Calculated properties

TASK on r²SCAN geometries gives GaSb (space group F-43m) doped with 5.5×10²⁰ cm⁻³ Ca occupying 3.12% of the Ga sublattice (neutral dopant superlattice, lattice fixed at the undoped r2SCAN+rVV10 value, 3m site, without SOC) (remark: not checked against measurements; another form is close in energy, and other methods may prefer it) a VBM position above E<sub>F</sub> of 0.220 eV and a height of the conduction-band minimum (CBM) above the Fermi energy of 1.104 eV.